| Compound | Symmetry | Case | Method | Remark | Result |
|---|---|---|---|---|---|
| YInN2 | Pmn21 | - | PET-MAD-S 1.6 (machine-learned potential) | without LO-TO splitting | ω_max(Γ) 568 cm⁻¹ |
| TaZr2CN2 | Imm2 | - | TM | - | N(E) within ~0.2 eV of EF 0.314 states/eV per atom |
| trigonal Ba₂SrZrAl₂O₉ | P-3m1 | - | PBEsol | - | bulk modulus K 154 GPa |
| α-Li₂O | - | -4.5% biaxial strain in the (110) plane | PET-OMat-S (machine-learned potential) | - | mean phonon thermal conductivity κph at a temperature of 300 K 27.35 W/mK; average κL at 300 K (isotopically pure) 28.43 W/mK |
| orthorhombic SnHfO₄ | Pmmm | - | HISS | - | computed direct band gap 5.086 eV |
| tetragonal ScNbO₄ | I4₁/a | - | MACE-MPA-0 (machine-learned potential) | - | volume per atom 11.4 Å3/atom |
| rhombohedral BaMgTe₂ | R3m | - | PBEsol+D3(BJ) | - | minimum optical phonon frequency ω_min at the Γ point (imaginary modes negative) 85.33 cm⁻¹ |
| orthorhombic GaAl₂As₃ | Cmc2₁ | on the lattice of GaAl2P3 | r2SCAN | - | mean nearest-neighbour distance 2.367 Å; mean distance between the arsenic site and the 4 closest atoms 2.369 Å |